DFT results

crystal	space group	system	method	result
Hf₂NbMoC₄	R3m	(112̄0)-oriented surface, 8.0 Å thick	AM05	calculated E_g 0.0 eV
Tl₂Cu₂ZrS₄	C2/m	-	PBEsol	θ_D from the mean sound velocity 232.5 K